Simulation summary

r²SCAN+SOC predicts that Sb_Ge in NiZrGe half-Heusler (1 in 8) has a substitution energy E_sub of 0.40 eV.

MVS gives Au4NiCoMg6 in I4/mmm, tetragonal a net magnetization of 0.12 μB/atom.